At the PET-MAD-S 1.6 (machine-learned potential) level, a (112̄0) slab of ordered Sn₀.₂Ge₀.₈S₀.₂Te₀.₈ (R3m) (8.4 Å film) shows a surface energy of 0.26 J/m². According to PBE+D3(BJ), a (110) slab of Rb₄HCl₃ (P4/mmm) (6.5 Å film) (remark: doubtful: it includes the strain energy of another functional's geometry) has a surface energy of 0.18 J/m². According to r2SCAN+D3(BJ), a (100) slab of In₂S₂Se (C2) (14.8 Å film) (remark: doubtful: it includes the strain energy of another functional's geometry) has a surface energy of 0.52 J/m². At the r2SCAN level, a (112̄0) slab of TiNbRu₄Al₂ (R3̄m) (10.7 Å film) (remark: doubtful: it includes the strain energy of another functional's geometry) shows a surface energy of 2.62 J/m². At the LDA level, a (110) slab of L21 TiCo₂Sn (8.5 Å film) (remark: doubtful: it includes the strain energy of another functional's geometry) shows a surface energy of 1.84 J/m². According to PBEsol, a (001) slab of ordered Sc₀.₅Ga₀.₅N (Fd3̄m) (4.4 Å film) has a surface energy of 1.02 J/m². According to PBE, a (112̄0) slab of TiMoC (P3m1) (4.5 Å film) (remark: doubtful: it includes the strain energy of another functional's geometry) has a surface energy of 3.00 J/m². At the WC level, a (100) slab of TiSi (Cmmm) (7.3 Å film) shows a surface energy of 1.83 J/m². At the PBEsol level, a (100) slab of BaMgSi (P4/nmm) (11.5 Å film) shows a surface energy of 0.88 J/m². According to LDA, a (112̄0) slab of InAl₂N₃ (P3m1) (9.8 Å film) (remark: doubtful: it includes the strain energy of another functional's geometry) has a surface energy of 1.91 J/m². According to rSCAN, the (110) surface of KNaH2 (P4/mmm) (7.7 Å film) (remark: doubtful: it includes the strain energy of another functional's geometry) has a surface energy of 0.10 J/m². At the PET-OMat-S (machine-learned potential) level, a (010) slab of Ga₂AsCl (Pmn2₁) (8.4 Å film) (remark: doubtful: the cell's symmetry or starting geometry may have kept it from a lower structure) shows a surface energy of 0.34 J/m². According to LDA, a (101) slab of ZrGeSb (P4/nmm) (10.4 Å film) has a surface energy of 1.43 J/m². According to PBE, a (111) slab of Co₃Fe (Pm3̄m) (4.0 Å film) (remark: doubtful: it includes the strain energy of another functional's geometry) has a surface energy of 2.19 J/m². According to PBE, the (110) surface of Heusler MnNi2Sb (Fm-3m) (8.4 Å film) (remark: doubtful: it includes the strain energy of another functional's geometry) has a surface energy of 0.85 J/m². At the revPBE level, a (110) slab of NiSi₂ (Fm3̄m) (5.8 Å film) (remark: doubtful: it includes the strain energy of another functional's geometry) shows a surface energy of 1.21 J/m². At the SevenNet-0 (machine-learned potential) level, a (110) slab of ZrS (P4/nmm) (10.2 Å film) shows a surface energy of 0.41 J/m². At the PBE+rVV10L level, a (112̄0) slab of LaYO₃ (P3̄m1) (7.5 Å film) (remark: doubtful: it includes the strain energy of another functional's geometry) shows a surface energy of 1.20 J/m². According to PBEsol, a (112̄0) slab of ordered ZnS₀.₂Se₀.₄Te₀.₄ (R3m) (4.1 Å film) has a surface energy of 0.27 J/m². According to PBE, the (010) surface of PtPdSe4 (P21/c) (8.9 Å film) (remark: doubtful: it includes the strain energy of another functional's geometry) has a surface energy of 0.49 J/m². Experiment gives ZrO2 (tetragonal, P42/nmc) a mean surface energy of 0.9 J/m² (powder, nanostructure, surface enthalpy, nanocrystalline, area from XRD crystallite size, oxide melt solution calorimetry). According to PBEsol, the (100) surface of ZrO2 (P42/nmc) (7.2 Å film) (remark: doubtful: the cells may differ in a second way, such as a distortion that only some of them made, so their differences needn't come from the stated change) has a surface energy of 1.10 J/m². At the PBE level, the (10-10) surface of CoAl2 (P-3m1) (4.8 Å film) shows a surface energy of 1.19 J/m². At the r2SCAN level, a (101̄0) slab of NiCuSb₂ (P3̄m1) (14.0 Å film) shows a surface energy of 0.73 J/m². At the PBEsol level, the (11-20) surface of IrAl3 (R-3m) (5.8 Å film) shows a surface energy of 1.67 J/m². At the PBEsol level, a (100) slab of ordered PtGe₀.₅Si₀.₅ (Pmn2₁) (7.3 Å film) (remark: doubtful: it includes the strain energy of another functional's geometry) shows a surface energy of 1.50 J/m². According to r2SCAN, a (001) slab of B1 MgS (12.9 Å film) has a surface energy of 0.50 J/m². According to LDA, a (101̄0) slab of Sc₂VN₃ (P3̄m1) (7.9 Å film) has a surface energy of 2.87 J/m². At the PBEsol level, a (112̄0) slab of BaCa₂S₃ (P3̄m1) (8.3 Å film) shows a surface energy of 0.79 J/m². According to MACE-MPA-0 (machine-learned potential), the (110) surface of half-Heusler LiInSn (F-43m) (9.4 Å film) has a surface energy of 0.42 J/m². According to MACE-MPA-0 (machine-learned potential), a (112̄0) slab of ordered AlP₀.₇₅As₀.₂₅ (R3m) (7.9 Å film) has a surface energy of 0.76 J/m². According to MACE-MPA-0 (machine-learned potential), a (100) slab of TiNbGe₂Si₂ (C2) (8.5 Å film) has a surface energy of 1.67 J/m². At the PBEsol level, a (001) slab of Ti₂VC₃ (Immm) (13.5 Å film) shows a surface energy of 3.74 J/m².